DFT results

## Pd2Au3CuSn6 (C2/m), (110) surface, 12.3 Å film
PBEsol results
calculated band gap: 0.00 eV

## (001) MgIn8 surface (#139), 4.9 Å thick film
BEEF-vdW results
density of states within about 0.2 eV of the Fermi level: 0.857 states/eV per atom

## W3IrPtAl3 (#143)
r2SCAN results
density of states within about 0.4 eV of the Fermi level: 0.666 states/eV per atom

## WZn6 (Fm-3m), neutral W vacancy, 28-atom cell
r2SCAN results
density of states within about 0.4 eV of the Fermi level: 0.279 states/eV per atom